Q: What does LAK with a full core hole on r2SCAN geometries give for an O atom (neighbours Ga at 1.86 Å (which has 4 O), Ga at 1.86 Å (4 O), Zn at 2.03 Å (4 O)) in low-density a-InGaZnO4 model with ρ = 4.75 g·cm⁻³ (defect-free, melt-quenched sample 3, broadened by 1 eV, energy scale aligned to the experimental peak of ZnO) (remark: not checked against measurements; a learned potential made the glass)?
A: The O K-edge peak absorption cross section (single peak) is 1.24 Mb.